{"compound": "BaLaCoS4", "space_group": "I4mm", "method": "r2SCAN", "density [g/cm³]": 4.818, "mean distance to the nearest neighbour [Å]": 2.512, "lattice constant a [Å]": 4.405, "lattice constant c [Å]": 16.46, "mean distance from the S site to its first shell of neighbours [Å]": 2.325}
{"compound": "ScLa2Y", "space_group": "I-4m2", "method": "HSE06", "calculated band gap [eV]": 0.0}
{"compound": "Hg3SSeTe", "space_group": "Imm2", "method": "LDA", "remark": "without LO-TO splitting", "highest zone-center phonon [cm⁻¹]": 231}
{"compound": "BaCaMg4Sb2Bi2", "space_group": "Cm", "method": "r2SCAN", "volume [Å³ per atom]": 31}
{"compound": "CuAsO4", "space_group": "I-4", "method": "mTASK", "remark": "doubtful", "electron effective mass [electron masses]": 4.35}
{"compound": "Cs3BS2O", "space_group": "Pm", "method": "LDA", "volume [Å³ per atom]": 42}
{"compound": "AuGeTe4", "space_group": "C2/m", "system": "+2.4% biaxial strain in the (010) plane, other dimensions held", "method": "MACE-MPA-0 (machine-learned potential)", "lowest optical phonon at the zone centre (negative if imaginary) [cm⁻¹]": 42.47}
{"compound": "Cu2Al7", "space_group": "P-31m", "method": "AM05", "volume [Å³ per atom]": 15}
{"compound": "Y2PdGa", "space_group": "Amm2", "method": "r2SCAN", "density [g/cm³]": 6.363, "mean distance to the nearest neighbour [Å]": 2.894, "lattice constant a [Å]": 4.457, "lattice constant b [Å]": 3.772, "lattice constant c [Å]": 10.99, "mean distance from the Ga site to its 9 nearest neighbours [Å]": 2.973}
{"compound": "AgCu", "space_group": "P4/mmm", "method": "PET-OMAD-S (machine-learned potential)", "lowest optical phonon at the zone centre (negative if imaginary) [cm⁻¹]": 153.2}
{"compound": "Pt2AgZn", "space_group": "P4/mmm", "system": "at 6 GPa", "method": "SOGGA", "remark": "without LO-TO splitting", "highest zone-center phonon [cm⁻¹]": 242}
{"compound": "CsK2Rb2F5", "space_group": "C2/m", "system": "-2% uniaxial strain along [001]", "method": "HSE06", "calculated band gap [eV]": 7.7}
{"compound": "InAl3PSb3", "space_group": "Pmm2", "method": "WC", "remark": "doubtful: it includes the strain energy of another functional's geometry", "formation energy [eV per atom]": -0.2}
{"compound": "YGaGe2", "space_group": "P4/mmm", "method": "PBEsol", "resistivity times mean free path, ρλ (in the basal plane) [10⁻¹⁶ Ω m²]": 9.380, "resistivity times mean free path, ρλ (along c) [10⁻¹⁶ Ω m²]": 10.24, "Poisson's ratio (Hill average)": 0.300, "longitudinal speed of sound in a polycrystal [km/s]": 4.438, "transverse speed of sound in a polycrystal [km/s]": 2.371, "elastic Debye temperature [K]": 295.3}
{"compound": "Pd3AgCu2", "space_group": "P-3m1", "method": "HSE06", "volume [Å³ per atom]": 14}
{"compound": "A15 V3Au", "space_group": "Pm-3n", "method": "PBEsol", "density of states within about 0.2 eV of the Fermi level [states/eV per atom]": 1.758}
{"compound": "L12 TiAl3", "space_group": "Pm-3m", "method": "PBEsol", "volume [Å³ per atom]": 15}
{"compound": "CaMg5Se6", "space_group": "C2/m", "system": "+1% biaxial strain in the (100) plane, other dimensions held", "method": "HSE06", "calculated smallest direct gap [eV]": 3.208}
{"compound": "Ga8P7As", "space_group": "R3m", "method": "r2SCAN", "calculated smallest direct gap [eV]": 1.718}
{"compound": "Sr2As2O2S3", "space_group": "C2/m", "method": "PBEsol+D3(BJ)", "hole mass (harmonic mean over directions) [m_e]": 0.376}
{"compound": "Rb2HfBr4I2", "space_group": "C2/m", "system": "+1.2% uniaxial strain along [010]", "method": "HISS", "calculated band gap [eV]": 4.3}
{"compound": "LaZr2Zn", "space_group": "P4/mmm", "method": "r2SCAN", "phonon-limited resistivity at 300 K [μΩ cm]": 50}
{"compound": "rocksaline MgMoN2", "system": "at 6 GPa", "method": "AM05", "calculated smallest direct gap [eV]": 1.659}
{"compound": "ZnV4GaC2", "space_group": "P-6m2", "method": "r2SCAN", "density of states within about 0.2 eV of the Fermi level [states/eV per atom]": 0.510}